DFT results

L10 VPt
functional: MEAM (force field)
ΔE relative to Pmma: -5.06 meV per atom